Within HISS, O vacancy close to the Si(001)/HfSiO₄ interface (2.7 Å inside amorphous HfSiO₄ from interface 1 between HfSiO₄ and the upper (001) surface of Si, site with 2 Hf + 1 Si coordination) (remark: one site in one model; a metastable level in HSE06; includes a wider rearrangement of the stack; the same calculation in HSE06 missed its lab check) is found to have a transition level above valence band of Si (+1/0) of 0.80 eV. Within DFT-r2SCAN, a near-interface Si vacancy bearing 3 H atoms in the Si₄O₅N₂/Si(001) stack (depth in Si = 3.4 Å, relative to interface 1) (remark: one site in one model; one charge is only metastable; the same calculation in HSE06 missed its lab check) is found to have a transition level above valence band of Si (+1/0) of -0.09 eV. Within TASK, H_i in the interfacial region of Si₂N₂O on Si(001) (interface 1, 1.0 Å deep in Si, 1 bonded Si neighbours when charged +1, 1 when charged -1) (remark: one site in one model; one charge is only metastable; includes a wider rearrangement of the stack; the same calculation in HSE06 missed its lab check) is found to have a transition level above valence band of Si (+1/0) of 2.78 eV. interstitial hydrogen near the Si(001)/SiO₂ interface (model 2) (d = 3.9 Å from interface 1 into a-SiO₂, bonding: 1 H (q = +1), 1 H (q = -1)) was studied in TASK (remark: one site in one model; its rebonding leaves an atom further out short of a bond; the defect moves or rebonds away from this site; the same calculation in HSE06 missed its lab check), where its transition level above valence band of Si (0/-1) equals 0.73 eV.